gaseous CaH (name: calcium monohydride) was studied in binary-encounter-Bethe (BEB) theory on G0W0 levels//ωB97X-D3(BJ) (remark: not checked against measurements), where its total cross section for ionization by electron impact at 8 eV equals 1.27 Å², its total cross section for ionization by electron impact at 10 eV equals 2.58 Å², its total cross section for ionization by electron impact at 12 eV equals 3.79 Å², its total cross section for ionization by electron impact at 15 eV equals 5.04 Å², its total cross section for ionization by electron impact at 20 eV equals 6.13 Å² and its total cross section for ionization by electron impact at 30 eV equals 6.70 Å².
Within binary-encounter-Bethe (BEB) theory on Hartree-Fock orbitals with an ωB97M-V threshold, gaseous Ta(NtBu)(NEtMe) (name: (tert-butylimido)(ethylmethylamido)tantalum) (remark: not checked against measurements) is found to have a total cross section for ionization by electron impact at 8 eV of 1.05 Å², a total cross section for ionization by electron impact at 10 eV of 2.07 Å², a total cross section for ionization by electron impact at 12 eV of 3.50 Å² and a total cross section for ionization by electron impact at 15 eV of 6.09 Å².
Within binary-encounter-Bethe (BEB) theory on G0W0 levels//ωB97X-D3(BJ), gaseous OsBr (name: osmium monobromide) (remark: not checked against measurements) is found to have a total cross section for ionization by electron impact at 8 eV of 0.0520 Å², a total cross section for ionization by electron impact at 10 eV of 0.721 Å², a total cross section for ionization by electron impact at 12 eV of 1.94 Å², a total cross section for ionization by electron impact at 15 eV of 4.16 Å², a total cross section for ionization by electron impact at 20 eV of 7.01 Å² and a total cross section for ionization by electron impact at 30 eV of 10.1 Å².
Within binary-encounter-Bethe (BEB) theory on G0W0 levels//ωB97X-D3(BJ), gaseous Nb(NMe2)2 (name: bis(dimethylamido)niobium) (remark: not checked against measurements) is found to have a total cross section for ionization by electron impact at 8 eV of 1.03 Å², a total cross section for ionization by electron impact at 10 eV of 2.62 Å², a total cross section for ionization by electron impact at 12 eV of 4.30 Å², a total cross section for ionization by electron impact at 15 eV of 6.98 Å², a total cross section for ionization by electron impact at 20 eV of 12.2 Å² and a total cross section for ionization by electron impact at 30 eV of 19.1 Å².
Within binary-encounter-Bethe (BEB) theory on G0W0 levels//ωB97X-D3(BJ), gaseous ZrCl2(OtBu) (name: (tert-butoxo)dichlorozirconium) (remark: not checked against measurements) is found to have a total cross section for ionization by electron impact at 8 eV of 0.106 Å², a total cross section for ionization by electron impact at 10 eV of 0.404 Å², a total cross section for ionization by electron impact at 12 eV of 0.902 Å², a total cross section for ionization by electron impact at 15 eV of 3.77 Å², a total cross section for ionization by electron impact at 20 eV of 9.44 Å² and a total cross section for ionization by electron impact at 30 eV of 17.2 Å².
gaseous MoO2(Me-amd) (name: (N,N'-dimethylacetamidinato)dioxomolybdenum) was studied in binary-encounter-Bethe (BEB) theory on Hartree-Fock orbitals with an ωB97M-V threshold (remark: not checked against measurements), where its total cross section for ionization by electron impact at 8 eV equals 0.0159 Å², its total cross section for ionization by electron impact at 10 eV equals 0.177 Å², its total cross section for ionization by electron impact at 12 eV equals 0.576 Å² and its total cross section for ionization by electron impact at 15 eV equals 1.80 Å².
Within binary-encounter-Bethe (BEB) theory on G0W0 levels//ωB97X-D3(BJ), gaseous Ge(dmamp) (name: (1-dimethylamino-2-methyl-2-propoxo)germanium) (remark: not checked against measurements) is found to have a total cross section for ionization by electron impact at 8 eV of 0.963 Å², a total cross section for ionization by electron impact at 10 eV of 1.75 Å², a total cross section for ionization by electron impact at 12 eV of 2.89 Å², a total cross section for ionization by electron impact at 15 eV of 5.31 Å², a total cross section for ionization by electron impact at 20 eV of 10.7 Å² and a total cross section for ionization by electron impact at 30 eV of 18.5 Å².
gaseous NbBr (name: niobium monobromide) was studied in binary-encounter-Bethe (BEB) theory on G0W0 levels//ωB97X-D3(BJ) (remark: not checked against measurements), where its total cross section for ionization by electron impact at 8 eV equals 0.229 Å², its total cross section for ionization by electron impact at 10 eV equals 1.22 Å², its total cross section for ionization by electron impact at 12 eV equals 2.70 Å², its total cross section for ionization by electron impact at 15 eV equals 5.00 Å², its total cross section for ionization by electron impact at 20 eV equals 7.68 Å² and its total cross section for ionization by electron impact at 30 eV equals 10.4 Å².
gaseous Co(MeCp)2 (name: bis(methylcyclopentadienyl)cobalt) was studied in binary-encounter-Bethe (BEB) theory on G0W0 levels//ωB97X-D3(BJ) (remark: not checked against measurements), where its total cross section for ionization by electron impact at 8 eV equals 0.334 Å², its total cross section for ionization by electron impact at 10 eV equals 1.52 Å², its total cross section for ionization by electron impact at 12 eV equals 3.03 Å², its total cross section for ionization by electron impact at 15 eV equals 6.53 Å², its total cross section for ionization by electron impact at 20 eV equals 13.6 Å² and its total cross section for ionization by electron impact at 30 eV equals 24.1 Å².
gaseous ZnMe (name: methylzinc) was studied in binary-encounter-Bethe (BEB) theory on G0W0 levels//ωB97X-D3(BJ) (remark: not checked against measurements), where its total cross section for ionization by electron impact at 8 eV equals 0.120 Å², its total cross section for ionization by electron impact at 10 eV equals 0.460 Å², its total cross section for ionization by electron impact at 12 eV equals 0.908 Å², its total cross section for ionization by electron impact at 15 eV equals 1.71 Å², its total cross section for ionization by electron impact at 20 eV equals 3.15 Å² and its total cross section for ionization by electron impact at 30 eV equals 5.12 Å².
gaseous Y(iPr-fmd)2 (name: bis(N,N'-diisopropylformamidinato)yttrium) was studied in binary-encounter-Bethe (BEB) theory on G0W0 levels//ωB97X-D3(BJ) (remark: not checked against measurements), where its total cross section for ionization by electron impact at 8 eV equals 2.39 Å², its total cross section for ionization by electron impact at 10 eV equals 3.97 Å², its total cross section for ionization by electron impact at 12 eV equals 5.90 Å², its total cross section for ionization by electron impact at 15 eV equals 11.5 Å², its total cross section for ionization by electron impact at 20 eV equals 23.2 Å² and its total cross section for ionization by electron impact at 30 eV equals 39.6 Å².
gaseous Mg(NH2)(NHtBu) (name: amido(tert-butylamido)magnesium) was studied in binary-encounter-Bethe (BEB) theory on G0W0 levels//ωB97X-D3(BJ) (remark: not checked against measurements), where its total cross section for ionization by electron impact at 8 eV equals 0.00379 Å², its total cross section for ionization by electron impact at 10 eV equals 0.611 Å², its total cross section for ionization by electron impact at 12 eV equals 1.45 Å², its total cross section for ionization by electron impact at 15 eV equals 3.72 Å², its total cross section for ionization by electron impact at 20 eV equals 8.38 Å² and its total cross section for ionization by electron impact at 30 eV equals 14.8 Å².
gaseous AlH(NH2) (name: amidohydridoaluminium) was studied in binary-encounter-Bethe (BEB) theory on G0W0 levels//ωB97X-D3(BJ) (remark: not checked against measurements), where its total cross section for ionization by electron impact at 8 eV equals 0.00129 Å², its total cross section for ionization by electron impact at 10 eV equals 0.388 Å², its total cross section for ionization by electron impact at 12 eV equals 0.966 Å², its total cross section for ionization by electron impact at 15 eV equals 2.01 Å², its total cross section for ionization by electron impact at 20 eV equals 3.65 Å² and its total cross section for ionization by electron impact at 30 eV equals 5.57 Å².